{"compound": "Fr₂I₆TlY", "space_group": "Fm3̄m", "method": "r²SCAN+SOC", "valence-band spin splitting [meV]": 0.00, "valence-band spin-splitting strength αv [eV Å]": 0.00, "SOC-induced conduction-band spin splitting [meV]": 0.00, "k-linear conduction-band spin-splitting coefficient [eV Å]": 0.00}
{"compound": "O₄Rb₂U", "space_group": "I4/mmm", "method": "r²SCAN+SOC", "valence-band spin splitting [meV]": 0.00, "valence-band spin-splitting strength αv [eV Å]": 0.00, "SOC-induced conduction-band spin splitting [meV]": 0.00, "k-linear conduction-band spin-splitting coefficient [eV Å]": 0.00}